Computed values

crystal & system & method & remark & result \\
\hline
Si(001)-2×1, otherwise covered with H, at −3.0% in-plane strain & reaction Cl* + H* → HCl(g) (recombinative desorption; both atoms leave one Si atom) with both atoms from the first of two neighbouring top atoms that aren't dimerised (SiH-Cl and SiH-H), A = 2.22 nm² per surface cell & transition-state theory on ωB97M-V//r2SCAN+rVV10 & r2SCAN+rVV10 missed its lab check on barriers & log10(k/s⁻¹) at 400 °C -7.2; log10(k/s⁻¹) at 600 °C -2.3; log10(k/s⁻¹) at 800 °C 0.7; log10(k/s⁻¹) at 1000 °C 2.8 \\
OH-terminated α-cristobalite SiO2(101), 4.9 single SiOH/nm² & reaction O-H* + VO(OiPr)3 → O-VO(OiPr)2* + iPrOH (first ligand exchange), A = 1.63 nm² per surface cell & transition-state theory on HSE06-D3(BJ)//r2SCAN+rVV10 & r2SCAN+rVV10 missed its lab check on barriers & common logarithm of the rate constant in s⁻¹ for the adsorbed reactant to cross the barrier at 100 °C 2.2; common logarithm of the rate constant in s⁻¹ for the adsorbed reactant to cross the barrier at 200 °C 4.3; common logarithm of the rate constant in s⁻¹ for the adsorbed reactant to cross the barrier at 300 °C 5.7; common logarithm of the rate constant in s⁻¹ for the adsorbed reactant to cross the barrier at 400 °C 6.6 \\
otherwise H-passivated Si(001)-2×1 surface with rebonded SB steps & reaction SiHCl3(g) → SiHCl2* + Cl* (dissociative adsorption; SiHCl2 goes to the Ge atom and Cl to the Si atom) at two neighbouring rebonded atoms at a step's foot (bare Si and bare Ge), A = 4.73 nm² per surface cell & transition-state theory on rev-vdW-DF2//r2SCAN+rVV10 & r2SCAN+rVV10 missed its lab check on barriers & common logarithm of the rate constant in s⁻¹ for the adsorbed reactant to cross the barrier at 800 °C 10.9; common logarithm of the rate constant in s⁻¹ for the adsorbed reactant to cross the barrier at 1000 °C 11.1 \\